Formula, Case, Method, Remark, Result
CH3CHI adsorbed on Ir(111) precovered with 3.1 acac per nm², "1.61 nm² cell, acac: acetylacetonate", RPBE//rev-vdW-DF2, "the same calculation in rev-vdW-DF2 missed its lab check on clean surfaces; the layer rearranges into a higher form than its reference, and a lower one may exist; the layer has a lower arrangement that the search missed; the search may have missed a lower arrangement of the layer", "energy of formation from CH4(g), HI(g) and H2(g) 4.50 eV"
interstitial O atom close to the interface of a-Al2O3 with bixbyite-type In2O3(001), "2.7 Å into the amorphous Al2O3 from interface 2, bonded to 1 Al + 1 In + 1 O at charge +2, bonded to 3 Al at charge -2, Fermi level at the VBM of bixbyite In2O3, against O2 molecules", HISS, one site in one model; not checked against measurements, formation energy of the 0 charge state 0.70 eV
SiH3SiH2 adsorbed on Si-terminated TaSi2(10-12) precovered with 11.8 Si per nm², 1.53 nm² cell, RPBE//rev-vdW-DF2, the same calculation in rev-vdW-DF2 missed its lab check on clean surfaces, formation energy relative to SiH4(g) and H2(g) -0.39 eV
Al/Cu-terminated η2-CuAl(001) (axes b < c < a) with adsorbed cyclo[CCHCHCHCH], -, RPBE//rev-vdW-DF2, the same calculation in rev-vdW-DF2 missed its lab check, formation energy relative to CH4(g) and H2(g) 6.44 eV
interstitial H near the interface of Al2O3 on Ge(001), "0.7 Å into the amorphous Al2O3 from interface 1, the upper (001) face of Ge against Al2O3, bonded to 1 O at charge +1, bonded to 1 O at charge -1, Fermi level at the VBM of Ge, against H2 molecules", HSE06, "one site in one model; includes a wider rearrangement of the stack; the H stays a proton, with its electrons on the stack's own atoms; not checked against measurements", formation energy of the 0 charge state 0.18 eV
CCHCHCHCC* on Rh(100), -, r2SCAN+rVV10//rev-vdW-DF2, the same calculation in rev-vdW-DF2 missed its lab check, formation energy relative to CH4(g) and H2(g) 6.19 eV
SiH3SiH2 adsorbed at 2.9 PF3 nm⁻² precoverage on the Ni-terminated δ-Ni2Si(100) surface (axes b<a<c), 1.05 nm² cell, optB88-vdW//rev-vdW-DF2, "the same calculation in rev-vdW-DF2 missed its lab check on clean surfaces; the layer rearranges into a higher form than its reference, and a lower one may exist", formation energy relative to SiH4(g) and H2(g) -2.28 eV
interstitial O near the SiO2/Al0.25Ga0.75N interfaces on both polar faces, "0.3 Å into the amorphous SiO2 from interface 2, the N face, (000-1), of Al0.25Ga0.75N against SiO2, bonded to 1 Ga + 1 O + 1 Si at charge +2, bonded to 1 Ga + 1 Si at charge -2, Fermi level at the VBM of Al0.25Ga0.75N, against O2 molecules", r2SCAN, one site in one model; the defect moves or rebonds away from this site; not checked against measurements, formation energy of the 0 charge state 0.37 eV